First-principles data

1. non-crystalline In–Ga–Zn oxide with [In]:[Ga]:[Zn] = 1:4:1, O atom (bonded to 1 In and 2 Ga; 2.95 Å from the defect) at an O vacancy holding one H (charge -1; as H on metal; the missing O was bonded to 1 In, 1 Ga and 1 Zn; nearest metals Ga at 1.5 Å, In at 1.8 Å, Zn at 2.3 Å, In at 3.4 Å and Ga at 3.6 Å): HSE06 on r²SCAN geometries (remark: such values missed their lab check; a learned potential made the glass; metals trap two of the electrons, and in HSE06 such forms are almost never as stable as charge +1) ¹⁷O quadrupolar coupling constant C_Q 5.14 MHz
2. amorphous indium zinc oxide with an atomic In:Zn ratio of 1:2, Zn atom (bonded to 4 O at 1.93 to 2.01 Å), pristine, quenched model 3: HSE06 on r²SCAN geometries (remark: such values missed their lab check; a learned potential made the glass) nuclear quadrupole coupling constant C_Q of ⁶⁷Zn -15.5 MHz
3. zinc-blende Si0.5Ge0.5 (F-43m), S-on-Si substitution, an ordered alloy, charge +1, spin 1/2, about Td symmetry, nucleus: Si with 4 Ge at 2.40 to 2.41 Å, 5.97 Å from the atom with the most spin, mean of 12 alike: DD-PBE0 on HSE06 geometries (remark: the isotropic part lacks core polarization) ²⁹Si isotropic hyperfine coupling constant -13.3 MHz, anisotropic part b of the silicon-29 hyperfine interaction (where A∥ = a + 2b) -0.64 MHz
4. hydroxylated β-Ga2O3(010), with 5.8 terminal OH and 5.8 bridging OH per nm², reaction O-H* + Ga(NEt2)3 → O-Ga(NEt2)2* + HNEt2 (first ligand exchange), 1.37 nm² cell: rev-vdW-DF2//r²SCAN+rVV10 (remark: not checked against measurements; other bonds change too) reaction energy ΔE, separated reactants → separated products 0.10 eV, desorption energy of the gaseous product 1.55 eV
5. β-Si3N4(0001) with 6.0 NH2 and 6.0 NH per nm², reaction Ta-N-H* + TiCl4 → Ta-N-TiCl3* + HCl (next cycle's ligand exchange; following N-H* + TaCl5 → N-TaCl4* + HCl and then N-TaCl4* + NH3 → N-TaCl3(NH2)* + HCl and then N-TaCl3(NH2)* + NH3 → N-TaCl2(NH2)2* + HCl and then N-TaCl2(NH2)2* + NH3 → N-TaCl(NH2)3* + HCl and then N-TaCl(NH2)3* + NH3 → N-Ta(NH2)4* + HCl; the grafted Ta is bonded to one NH of the surface), 1.50 nm² cell: transition-state theory on RPBE//r²SCAN+rVV10 (remark: r2SCAN+rVV10 missed its lab check on barriers; a higher saddle may lie on the way; the saddle covers only a later part of the step) log₁₀(k/s⁻¹) from the initial state at 100 °C 2.8, log₁₀(k/s⁻¹) from the initial state at 200 °C 5.2, log₁₀(k/s⁻¹) from the initial state at 300 °C 6.7, log₁₀(k/s⁻¹) from the initial state at 400 °C 7.8
6. alpha-quartz silica, pair made of an Al-on-Si substitution and H at an interstitial site, total magnetic moment 1 μB for q = -1 and 0 μB for q = -2: HISS + one-dimensional multiphonon theory with HSE06 coupling (remark: one charge is never the lowest (negative U); the pair isn't bound at some charges; one vibration describes it poorly; the repulsion is overstated; depends on where the coupling is taken; such values missed their lab check badly, and real capture can be far faster) direct non-radiative multiphonon capture cross-section for electrons at 300 K, defect initially in charge state -1 4.3e-18 cm²
7. α-Ga2O3 (R-3c) with H/(H+O) = 2.08% (1.3×10²¹ cm⁻³), periodic charge-neutral doping, pristine r2SCAN lattice constants, SOC not included: r²SCAN (remark: not checked against measurements; the Fermi level is uncertain) Fermi level position with respect to the conduction band edge (E_F − E_c) 0.913 eV
8. gas-phase dissociative electron attachment e⁻ + Sn(OEt)4 → Sn(OEt)3⁻ + OEt: r²SCAN-D4//ωB97X-D3(BJ) (remark: not checked against measurements; a structure keeps a stray imaginary mode) thermodynamic threshold energy at 0 K -0.11 eV
9. amorphous Ga-Zn oxide (Ga:Zn = 2:1), O atom (neighbours Ga at 1.86 Å (which has 4 O), Ga at 1.90 Å (5 O), Ga at 2.04 Å (5 O); 3.81 Å from the defect) at an O vacancy (charge 0; the missing O was bonded to 3 Ga; nearest metals Ga at 1.4 Å, Ga at 1.6 Å, Ga at 2.3 Å, Zn at 3.2 Å and Ga at 3.3 Å): r²SCAN with half a core hole (remark: such values missed their lab check; a learned potential made the glass) ΔE_onset (O K-edge XAS, relative to the same atom without the defect) -0.28 eV, shift of the intensity-weighted mean energy of the O K-edge absorption vs. the same atom with the defect absent 0.12 eV
10. zinc-blende indium phosphide, pair made of a Si-on-In substitution and an In monovacancy, charge -2, atom: P with 3 In at 2.52 to 2.53 Å, 2.2 Å from the defect: HSE06 ΔSCF on r²SCAN geometries (remark: such values missed their lab check, which had only other elements; one k-point can split like atoms by about 0.3 eV) binding-energy shift of the P 2p photoemission peak from its position in the defect-free material -1.10 eV
11. Co (Fm-3m), N-O pair (interstitial N and interstitial O), 108-site supercell: RPBE on rescaled r²SCAN geometries (remark: not checked against measurements) E_b of the most stable configuration found (E_b > 0 for attraction) -0.020 eV
12. α-aluminum oxide, pair made of a Cl-on-O substitution and a F-on-O substitution, charge +1, spin 1/2, about C1 symmetry, nucleus: Cl with 4 Al at 2.17 to 2.30 Å, part of the defect, 3.86 Å from the atom with the most spin: DD-PBE0 on HSE06 geometries (remark: this charge is never the stable one) quadrupolar coupling constant C_Q of chlorine-35 15.4 MHz, Voronoi atomic spin population ρ 0.023 electrons
13. crystalline InGaZnO4 (R3m) at a substitutional P doping level of 1.4×10²¹/cm³ (In-site fraction 11.1%), periodically doped crystal, Ga and Zn segregated by layer, neutral dopants in a C_s configuration, cell held at the pristine r2SCAN size and shape, no spin-orbit interaction: HSE06 on r²SCAN geometries (remark: not checked against measurements; another form is close in energy, and other methods may prefer it; one dopant per cell can't show mixed charge states) number of free carriers each dopant contributes to the host bands 0.00
14. reaction Si2H6* → 2 SiH3* on Ru(10-15) precovered with 2.4 Me-amd per nm², 1.69 nm² cell, Me-amd: N,N'-dimethylacetamidinate: rev-vdW-DF2 (remark: this method missed its lab check on clean surfaces' barriers; an adsorbate has partly split; an adsorbed state may be short-lived; it may split as it lands; the barrier may be far too high, as the path may not begin at the reactant's lowest pose; only an estimate, as no saddle converged) reaction barrier measured from the adsorbed reactant 0.56 eV
15. Al–P bond cleavage in AlCl2(H2O)-PH2 (a cluster model of AlP) by HBr in aqueous solution, 3 additional explicit water molecules, 1 M preassociated etchant, incoming ligand binds to the metal first: r²SCAN-D4/SMD//B3LYP-D4 (remark: this method missed its lab check; includes the metal's uptake of water; the metal may hold too few waters) relative Gibbs energy of the pre-reactive complex (25 °C, separated reactants as zero) 4.2 kJ/mol, free energy of TS1 (H transfer) relative to isolated reactants at 25 °C 14.7 kJ/mol, Gibbs energy of the first intermediate relative to the separated reactants, with the bond whole and no new group other than water on the metal, 25 °C -86.4 kJ/mol, Gibbs energy of the Al–Br bond-forming transition state (TS2) at 25 °C measured from the reactants at infinite separation -39.7 kJ/mol, ΔG(separated reactants → Int2) at 25 °C, with the bond still intact and a new ligand other than water on the metal -56.0 kJ/mol, relative Gibbs energy of TS3 (Al-P scission, 25 °C, separated reactants = 0) -50.0 kJ/mol
16. adsorbed NiCl2 reacting with adsorbed H to give adsorbed NiCl plus adsorbed HCl on the Si-terminated (111) surface of NiSi2 precovered with 7.8 H per nm², supercell area of 1.15 nm²: harmonic transition-state theory on r²SCAN+rVV10//rev-vdW-DF2 (remark: the same calculation in rev-vdW-DF2 missed its lab check on clean surfaces' barriers; an adsorbed state may be short-lived; the layer rearranges into a higher form than its reference, and a lower one may exist) log10 of the backward rate constant in site⁻¹ s⁻¹ at 300 °C and unit coverages 4.8
17. cluster of 2 zinc atoms on an octahedrally coordinated (1T) PtSe2 monolayer, not reacted with the substrate: rev-vdW-DF2 (remark: the same calculation in r2SCAN+rVV10 missed its lab check) total energy difference, heaped or upright configuration minus flat-lying configuration 0.21 eV
18. 2H-aluminum nitride, pair made of a Hf-on-Al substitution and a Ti-on-Al substitution, charge +1, spin 1/2, about Cs symmetry, nucleus: Hf with 5 N at 2.01 to 2.90 Å, part of the defect, 3.15 Å from the atom with the most spin: PBEsol on HSE06 geometries Voronoi atomic spin population ρ 0.066 electrons
19. TaN (Fm-3m), free-standing 0.78 nm thick (110) film, 5 atomic layers, 300 K, current along [1-10]: r²SCAN (remark: not checked against measurements; magnetic here, unlike the bulk, perhaps spuriously) width-normalised Sharvin conductance G_Sh/W 6.20 G₀/nm, specific ballistic conductance G_b/A 0.618 ×10¹⁵ S/m², ballistic conductance per unit area normalised by its bulk value 0.375, conductivity relative to bulk at the same constant relaxation time 0.181, ratio of majority-spin to total ballistic conductance 47 %
20. rs-GaN with 8.33 cation% Mg and 4.17 cation% Ta, fully relaxed, single Ga42Mg4Ta2N48 SQS: r²SCAN+rVV10 (remark: not checked against measurements) a-axis lattice parameter 4.234 Å
21. a single Pt adatom on Ge(100)-(2×1), with one H on each dimer atom: rev-vdW-DF2 (remark: the same calculation in r2SCAN+rVV10 missed its lab check on barriers; a lower site was missed; a lower route may have been missed; a lower site may have been missed; the adatom is metastable, as it's lower once it enters or rearranges the surface; it may sink or react before it hops; it has partly or wholly broken a bond of the surface) hopping barrier along the easiest diffusion direction 0.415 eV
22. amorphous In-Ga-Zn oxide (In:Ga:Zn = 2:1:3), In atom (bonded to 4 O; to 5 O without the defect; 2.53 Å from the defect) at an O vacancy with two H 3.6 and 3.9 Å away (charge +2; as one H on metal and a hydroxyl; the missing O was bonded to 1 In and 3 Zn; the metals nearest to the vacant site are Zn at 1.7 Å, Zn at 2.2 Å, Zn at 2.2 Å, In at 2.5 Å and Zn at 3.0 Å): HSE06 on r²SCAN geometries (remark: such values missed their lab check, which had only other elements; a learned potential made the glass) ¹¹⁵In quadrupolar coupling constant C_Q 458 MHz
23. molybdenum (Im-3m), random substitution of molybdenum by chromium, c = 6.0/100 per lattice site, FM starting guess, static ions, averaged over current directions: r²SCAN + Kubo-Greenwood on PBEsol geometries (remark: the extrapolation to zero broadening is over 20% unsure; some moments ended antiparallel, which may not be the lowest order; this functional tends to overestimate metals' moments) single-spin-channel residual resistivity ρ_0 (spin parallel to the initial magnetisation) 3.2 μΩ-cm, ρ_0↓ (↓ = spin antiparallel to the starting moments) 2.2 μΩ-cm
24. 3R-molybdenum disulphide, Mg at an interstitial site: HSE (remark: a lower state may be missing; a less sure level; may be too deep; a charge may not be stable; this method missed its lab check) donor ionization energy (+/0) 0.12 eV